DFT results

additional F atom in a-TiSi, in one cell, at the highest saddle of the easiest endless path, with nearby atoms Ti 2.10, Ti 2.12, Ti 2.19, Si 2.28 Å away, without zero-point energy / DFT (r2SCAN) (remark: not checked against measurements; a most stable site has a host atom moved to another place, and a lower one may have been missed; for H in metallic glasses such barriers are mostly above the measured ones; a learned potential made the glass) / activation energy of diffusion: 2.02 eV
additional F atom in a-Ta4N5, in one cell, at the highest saddle of the easiest endless path, with nearby atoms Ta 2.01, Ta 2.09, N 2.18, Ta 2.31 Å away, without zero-point energy / PBEsol on rescaled r2SCAN geometries (remark: not checked against measurements; a most stable site has a host atom moved to another place, and a lower one may have been missed; an unconverged hop may be higher; for H in metallic glasses such barriers are mostly above the measured ones; a learned potential made the glass) / activation energy of diffusion: 2.64 eV
additional O atom in a-Ta50C25N25, mean over cells, without zero-point energy / PBEsol on rescaled r2SCAN geometries (remark: not checked against measurements; a saddle's energy may be too low, if the glass itself settled; a most stable site has a host atom moved to another place, and a lower one may have been missed; for H in metallic glasses such barriers are mostly above the measured ones; a learned potential made the glass) / activation energy of diffusion: 2.55 eV
additional O atom in a-Ta2N, in one cell, at the highest saddle of the easiest endless path, with nearby atoms Ta 1.98, Ta 1.99, Ta 2.20 Å away, without zero-point energy / RPBE on rescaled r2SCAN geometries (remark: not checked against measurements; the glass itself settled at a site, which makes this unsure; for H in metallic glasses such barriers are mostly above the measured ones; a learned potential made the glass) / activation energy of diffusion: 1.70 eV
additional O atom in a-Ta4N5, mean over cells, without zero-point energy / DFT (r2SCAN) (remark: not checked against measurements; a most stable site has a host atom moved to another place, and a lower one may have been missed; a lower path may have been missed; for H in metallic glasses such barriers are mostly above the measured ones; a learned potential made the glass) / activation energy of diffusion: 3.35 eV
an extra O atom in amorphous Ta50Si20N30, in one cell, at the highest saddle of the easiest endless path, with nearby atoms Ta 1.96, Ta 1.96, Ta 1.97 Å away, without zero-point energy / PBEsol on rescaled r2SCAN geometries (remark: not checked against measurements; the glass itself settled at a site, which makes this unsure; for H in metallic glasses such barriers are mostly above the measured ones; a learned potential made the glass) / activation energy of diffusion: 2.45 eV
additional Cl atom in a-Ti35Si22N43, in one cell, at the highest saddle of the easiest endless path, with nearby atoms Ti 2.37, Ti 2.38, N 2.42, N 2.42, Ti 2.44, N 2.49, Ti 2.55 Å away, without zero-point energy / PBEsol on rescaled r2SCAN geometries (remark: not checked against measurements; a most stable site has a host atom moved to another place, and a lower one may have been missed; for H in metallic glasses such barriers are mostly above the measured ones; a learned potential made the glass) / activation energy of diffusion: 3.27 eV
additional O atom in a-MoN, in one cell, at the highest saddle of the easiest endless path, with nearby atoms Mo 1.99, Mo 2.11, Mo 2.12, Mo 2.17 Å away, without zero-point energy / PBEsol on rescaled r2SCAN geometries (remark: not checked against measurements; a most stable site has a host atom moved to another place, and a lower one may have been missed; an unconverged hop may be higher; for H in metallic glasses such barriers are mostly above the measured ones; a learned potential made the glass) / activation energy of diffusion: 2.42 eV
additional N atom in a-W2N, in one cell, at the highest saddle of the easiest endless path, with nearby atoms W 1.91, W 1.92, W 2.00 Å away, without zero-point energy / RPBE on rescaled r2SCAN geometries (remark: not checked against measurements; the glass itself settled at a site, which makes this unsure; the glass itself settled at a saddle, which makes this unsure; exchange with the host's own atoms wasn't searched, and may be easier; for H in metallic glasses such barriers are mostly above the measured ones; a learned potential made the glass) / activation energy of diffusion: 3.09 eV
additional Cl atom in a-Ru50Ta50, mean over cells, without zero-point energy / PBEsol on rescaled r2SCAN geometries (remark: not checked against measurements; a site's energy may be too low, if the glass itself settled; an unconverged hop may be higher; for H in metallic glasses such barriers are mostly above the measured ones; a learned potential made the glass) / activation energy of diffusion: 2.12 eV
additional F atom in a-Ta2N, in one cell, at the highest saddle of the easiest endless path, with nearby atoms Ta 2.03, Ta 2.08, Ta 2.27, N 2.31 Å away, without zero-point energy / RPBE on rescaled r2SCAN geometries (remark: not checked against measurements; a cell of the glass isn't fully settled; a most stable site has a host atom moved to another place, and a lower one may have been missed; for H in metallic glasses such barriers are mostly above the measured ones; a learned potential made the glass) / activation energy of diffusion: 3.15 eV
additional C atom in a-TaN, in one cell, at the highest saddle of the easiest endless path, with nearby atoms N 1.87, Ta 2.04, Ta 2.05, Ta 2.20 Å away, without zero-point energy / RPBE on rescaled r2SCAN geometries (remark: not checked against measurements; a most stable site has a host atom moved to another place, and a lower one may have been missed; for H in metallic glasses such barriers are mostly above the measured ones; a learned potential made the glass) / activation energy of diffusion: 3.66 eV